DFT results

[r2SCAN on HSE06 geometries] sapphire (aluminium oxide), Zr–Zr complex (Zr_Al–Zr_Al), charge -1, spin 1/2, about Ci symmetry, nucleus: O with 2 Al at 1.74 to 1.83 Å and 2 Zr at 2.09 to 2.12 Å, 2.09 Å from the atom with the most spin, mean of 2 alike: eQV_zz/h at the ¹⁷O nucleus = -2.26 MHz, local spin population from Voronoi analysis = 0.047 electrons
[r2SCAN on HSE06 geometries] monoclinic zirconium oxide [P2₁/c], vacancy–Ti complex (V_O–Ti_Zr), charge -1, spin 1/2, on the O site with 3 Zr at a mean 2.09 Å, about C1 symmetry, nucleus: O with 2 Zr at 2.03 to 2.12 Å and 1 Ti at 2.04 Å, 2.04 Å from the atom with the most spin (remark: the sign means little, as η is near 1): eQV_zz/h at the ¹⁷O nucleus = -0.58 MHz
[PBEsol on HSE06 geometries] m-hafnium dioxide, vacancy–S complex (V_Hf–S_O), charge -1, spin 1/2, on the O site with 3 Hf at a mean 2.08 Å, about C1 symmetry, nucleus: O with 3 Hf at 2.03 to 2.18 Å, 5.01 Å from the atom with the most spin (remark: this charge is never the stable one; the sign means little, as η is near 1): eQV_zz/h at the ¹⁷O nucleus = 0.53 MHz
[r2SCAN on HSE06 geometries] HZO [Pc], Y–Y complex (Y_Zr–Y_Hf), polar orthorhombic phase, Hf and Zr in alternate (001) planes, charge -1, spin 1/2, about C1 symmetry, nucleus: O with 2 Hf at 2.05 to 2.28 Å and 1 Zr at 2.18 Å, 2.36 Å from the atom with the most spin (remark: this charge is never the stable one): eQV_zz/h at the ¹⁷O nucleus = -4.24 MHz, local spin population from Voronoi analysis = 0.277 electrons